the gas-phase reaction NHBr2 → NHBr + Br was studied in ωB97M(2)//PBE0-D3(BJ) (remark: not checked against measurements), where its bond-breaking enthalpy at 298 K equals 164.4 kJ mol⁻¹.